Computed values

DFT (r2SCAN) run on hexagonal BaZnGa (space group P-6m2) finished: plasma frequency = 4.29 eV, rms Fermi velocity = 5.34 ×10⁵ m/s, resistivity times mean free path = 16.3 ×10⁻¹⁶ Ω m², lowest plasma frequency = 1.98 eV, highest plasma frequency = 5.07 eV, resistivity times mean free path along best axis = 12.3 ×10⁻¹⁶ Ω m²
DFT (r2SCAN) run on cubic Ti3IrAl2C (space group Fd-3m) finished: interband ε2 (3 eV) = 13, interband ε2 (5 eV) = 9.5
DFT (r2SCAN) run on orthorhombic Ti8VSn2 (space group Immm) finished: nearest neighbours (Ti–V) = 2.42 Å, nearest neighbours (Ti–Ti) = 2.75 Å, nearest neighbours (Ti–Sn) = 2.88 Å
hybrid DFT (HSE06) run on monoclinic SrHg2Br6 (space group C2/m) finished: theoretical band gap = 2.4 eV
r2SCAN+U run on monoclinic Tl2MoCl2F4 (space group C2/m) finished: nearest neighbours (Mo–F) = 1.94 Å, nearest neighbours (Mo–Cl) = 2.46 Å, nearest neighbours (Tl–F) = 2.94 Å
DFT (r2SCAN) run on orthorhombic Mg5AuGa2 (space group Pbam) finished: interband ε2 (0.5 eV) = 161, interband ε2 (0.75 eV) = 79, interband ε2 (1 eV) = 55, interband ε2 (1.25 eV) = 44, interband ε2 (1.5 eV) = 37, interband ε2 (2 eV) = 22
DFT (r2SCAN) run on tetragonal YSc2Mg (space group P4mm) finished: mean Bader charge (Y) = 0.71 e, mean Bader charge (Mg) = -0.73 e
DFT (r2SCAN) run on cubic LiScPdSn (space group F-43m) finished: volume = 17 Å³ per atom